At the ωB97M-V//ωB97X-D3(BJ) level, the gas-phase dissociation CHBrI2⁺ (rearranged) → CBrI2 + H⁺ (remark: not checked against measurements) shows a dissociation energy at 0 K of 8.22 eV.
At the r2SCAN level, an In atom (neighbours O at 2.11, 2.15, 2.21, 2.21 and 2.22 Å; nearest metal Ga at 3.13 Å; 2.25 Å from the defect) at an O vacancy (charge +1; the missing O was bonded to 3 In and 1 Zn; nearest metals In at 2.0 Å, Zn at 2.1 Å, In at 2.3 Å, In at 2.3 Å and In at 3.7 Å) in amorphous indium gallium zinc oxide with an atomic ratio of In:Ga:Zn = 2:1:1 (remark: a learned potential made the glass; it may ionize in a larger cell; this form is never the stable one in HSE06) shows a net s spin on the atom (in its PAW sphere) of 0.020 electrons, a net p spin on the atom (in its PAW sphere) of 0.014 electrons and a net d spin on the atom (in its PAW sphere) of 0.004 electrons.
At the r2SCAN on r2SCAN+rVV10 geometries level, one CO molecule in amorphous Si-O-C network in which 9% of the atoms are C and none are H (model stoichiometry Si42C10O64) (at one cell's lowest site, centred 3.41 Å from the nearest atom of the undisturbed glass, closest contact O to O 3.17 Å) (remark: not checked against measurements; the glass is a bond-switching model; for the intact gas, which may also react with the glass) shows a solution energy (from the free gas, negative if bound) of -0.12 eV.
At the PBE0-D3(BJ)//ωB97X-D3(BJ) level, the gas-phase dissociative electron attachment e⁻ + Si(NMe2)(OMe)3 → Si(OMe)3 + NMe2⁻ (remark: not checked against measurements) shows a thermochemical threshold energy at 0 K of 3.76 eV.
At the PBEsol ΔSCF on r2SCAN+rVV10 geometries level, a Hf atom (in C9H24HfN3; bonded to 3 N, H and 2 C, and to N of the surface) of the adsorbed product of the step Hf(NEtMe)4 → Hf(NEtMe)3* + NEtMe* on pristine (0001) facet of β-phase Si3N4 (coverage 0.67 per nm²) (remark: its lab check passed, but had no case like this; the surface is metastable, as it has a lower form; its calibration, in a metal, may not carry over; the product may have lower forms; less sure, as electrons probably drifted into a level that the hole pulls down; less sure for a transition metal in a compound) shows a core-level Hf 4f7/2 binding energy (from the vacuum level of the adsorbate-free surface, calibrated to one measured line) of 22.35 eV.
At the transition-state theory on ωB97M(2)//PBE0-D3(BJ) level, the gas-phase reaction SnCl3(NHEt) → SnCl3(NH2) + C2H4 (remark: not checked against measurements) shows a log10 of the high-pressure rate constant in s⁻¹ (200 °C) of -18.8, a log10 of the high-pressure rate constant in s⁻¹ (300 °C) of -13.2 and a log10 of the high-pressure rate constant in s⁻¹ (400 °C) of -9.2.
According to CCSD(T)//ωB97X-D3(BJ), the gas-phase dissociative electron attachment e⁻ + TaOI → TaI + O⁻ (remark: not checked against measurements; a ground state's spin is unsure) has a thermochemical threshold energy at 0 K of 7.02 eV.
At the ωB97M-V//ωB97X-D3(BJ) level, the gas-phase ion-pair formation e⁻ + InCl3(NCMe) → InCl3⁻ + MeCN⁺ + e⁻ (NCMe: acetonitrile) (remark: not checked against measurements) shows a thermochemical threshold energy at 0 K of 10.38 eV.